Computed values

Within LAK with a full core hole on r2SCAN geometries, an O atom (neighbours Zn at 1.92 Å (which has 5 O), In at 2.00 Å (5 O), In at 2.06 Å (6 O)) in In-Ga-Zn oxide (amorphous, 4:1:1 metal atomic ratio) (defect-free, quenched sample 2, 1 eV broadening, energy scale calibrated to ZnO's measured peak) (remark: such values missed their lab check; a learned potential made the glass) is found to have an O K-edge absorption onset at a cross section of 0.25 Mb of 531.48 eV, a centroid energy of the O K-edge absorption spectrum between 528 and 548 eV of 538.75 eV, an energy position of peak 1 of 2 in the O K-edge X-ray absorption near-edge structure of 535.6 eV and a position of the 2nd of 2 oxygen K-edge absorption peaks of 544.2 eV. Within r2SCAN with a full core hole, an O atom (neighbours In at 2.12 Å (which has 4 O), Ga at 2.12 Å (6 O), In at 2.13 Å (6 O), In at 2.42 Å (6 O); 2.21 Å from the defect) at an O vacancy (charge +2; the missing O was bonded to 3 In and 1 Ga; nearest metals In at 2.1 Å, Ga at 2.3 Å, In at 2.5 Å, In at 3.0 Å and Ga at 3.3 Å) in amorphous InGaZnO4 (1 eV broadening, energy scale calibrated to ZnO's measured peak) (remark: such values missed their lab check; a learned potential made the glass; includes a lasting rearrangement of the glass) is found to have an O K-edge absorption onset at a cross section of 0.25 Mb of 531.36 eV, a centroid energy of the O K-edge absorption spectrum between 528 and 548 eV of 538.35 eV, an energy position of peak 1 of 2 in the O K-edge X-ray absorption near-edge structure of 534.8 eV and a position of the 2nd of 2 oxygen K-edge absorption peaks of 546.9 eV. Within LAK with a full core hole on r2SCAN geometries, an O atom (neighbours Zn at 2.00 Å (which has 3 O), In at 2.09 Å (5 O), Zn at 2.17 Å (5 O), Zn at 2.19 Å (4 O); 2.9 Å from the defect) at an O vacancy (charge 0; the missing O was bonded to 2 In and 2 Zn; nearest metals In at 1.6 Å, Zn at 1.8 Å, Zn at 2.1 Å, In at 2.3 Å and Ga at 3.7 Å) in In-Ga-Zn oxide (amorphous, 5:1:6 metal atomic ratio) (1 eV broadening, energy scale calibrated to ZnO's measured peak) (remark: such values missed their lab check; a learned potential made the glass) is found to have an O K-edge absorption onset at a cross section of 0.25 Mb of 530.82 eV, a centroid energy of the O K-edge absorption spectrum between 528 and 548 eV of 538.23 eV, an energy position of peak 1 of 5 in the O K-edge X-ray absorption near-edge structure of 532.2 eV, a position of the 2nd of 5 oxygen K-edge absorption peaks of 536.2 eV, an O K-edge photoabsorption peak location (no. 3 of 5) of 538.9 eV and a X-ray absorption peak energy Ep (O K edge, 4th of 5 peaks) of 543.6 eV. An O atom (neighbours In at 2.11 Å (which has 5 O), In at 2.12 Å (6 O), In at 2.13 Å (6 O), In at 2.34 Å (6 O)) in amorphous In2O3 (defect-free, quenched sample 3, 1 eV broadening, energy scale calibrated to ZnO's measured peak) was studied in r2SCAN with a full core hole (remark: such values missed their lab check; a learned potential made the glass), where its O K-edge absorption onset at a cross section of 0.25 Mb equals 531.82 eV, its centroid energy of the O K-edge absorption spectrum between 528 and 548 eV equals 538.11 eV, its energy position of peak 1 of 4 in the O K-edge X-ray absorption near-edge structure equals 533.5 eV, its position of the 2nd of 4 oxygen K-edge absorption peaks equals 538.0 eV, its O K-edge photoabsorption peak location (no. 3 of 4) equals 539.8 eV and its X-ray absorption peak energy Ep (O K edge, 4th of 4 peaks) equals 546.4 eV. An O atom (neighbours Ga at 1.86 Å (which has 4 O), Ga at 1.87 Å (4 O), In at 2.18 Å (6 O)) in In-Ga-Zn oxide (amorphous, 4:2:3 metal atomic ratio) (defect-free, quenched sample 3, 1 eV broadening, energy scale calibrated to ZnO's measured peak) was studied in LAK with a full core hole on r2SCAN geometries (remark: such values missed their lab check; a learned potential made the glass), where its O K-edge absorption onset at a cross section of 0.25 Mb equals 532.38 eV, its centroid energy of the O K-edge absorption spectrum between 528 and 548 eV equals 538.62 eV, its energy position of peak 1 of 3 in the O K-edge X-ray absorption near-edge structure equals 534.7 eV, its position of the 2nd of 3 oxygen K-edge absorption peaks equals 538.2 eV and its O K-edge photoabsorption peak location (no. 3 of 3) equals 544.5 eV. An O atom (neighbours Zn at 1.89 Å (which has 3 O), Zn at 2.05 Å (5 O), Zn at 2.06 Å (4 O), Zn at 2.15 Å (4 O); 2.86 Å from the defect) at an O vacancy (charge 0; the missing O was bonded to 4 Zn; nearest metals Zn at 1.7 Å, Zn at 1.8 Å, Zn at 2.0 Å, Zn at 2.1 Å and Zn at 2.8 Å) in amorphous In-Ga-Zn oxide (In:Ga:Zn = 1:1:4) (1 eV broadening, energy scale calibrated to ZnO's measured peak) was studied in r2SCAN with half a core hole (remark: such values missed their lab check; a learned potential made the glass), where its O K-edge absorption onset at a cross section of 0.25 Mb equals 531.24 eV, its centroid energy of the O K-edge absorption spectrum between 528 and 548 eV equals 538.54 eV, its energy position of peak 1 of 4 in the O K-edge X-ray absorption near-edge structure equals 533.6 eV, its position of the 2nd of 4 oxygen K-edge absorption peaks equals 536.2 eV, its O K-edge photoabsorption peak location (no. 3 of 4) equals 539.0 eV and its X-ray absorption peak energy Ep (O K edge, 4th of 4 peaks) equals 544.7 eV. Within r2SCAN with a full core hole, an O atom (neighbours Ga at 1.82 Å (which has 4 O), Ga at 1.91 Å (5 O), In at 2.15 Å (6 O)) in amorphous In-Ga oxide (In:Ga = 3:1) (defect-free, quenched sample 4, 1 eV broadening, energy scale calibrated to ZnO's measured peak) (remark: such values missed their lab check; a learned potential made the glass) is found to have an O K-edge absorption onset at a cross section of 0.25 Mb of 532.43 eV, a centroid energy of the O K-edge absorption spectrum between 528 and 548 eV of 538.74 eV, an energy position of peak 1 of 2 in the O K-edge X-ray absorption near-edge structure of 534.4 eV and a position of the 2nd of 2 oxygen K-edge absorption peaks of 537.7 eV. An O atom (neighbours Ga at 1.87 Å (which has 5 O), Zn at 1.92 Å (4 O), In at 2.04 Å (5 O); 2.71 Å from the defect) at an O vacancy (charge 0; the missing O was bonded to 1 In and 2 Ga; nearest metals In at 1.6 Å, Ga at 1.7 Å, Ga at 2.1 Å, Ga at 3.5 Å and Ga at 3.7 Å) in amorphous In-Ga-Zn oxide (In:Ga:Zn = 1:2:1) (1 eV broadening, energy scale calibrated to ZnO's measured peak) was studied in r2SCAN with a full core hole (remark: such values missed their lab check; a learned potential made the glass), where its O K-edge absorption onset at a cross section of 0.25 Mb equals 531.61 eV, its centroid energy of the O K-edge absorption spectrum between 528 and 548 eV equals 538.86 eV, its energy position of peak 1 of 3 in the O K-edge X-ray absorption near-edge structure equals 533.5 eV, its position of the 2nd of 3 oxygen K-edge absorption peaks equals 538.3 eV and its O K-edge photoabsorption peak location (no. 3 of 3) equals 546.2 eV.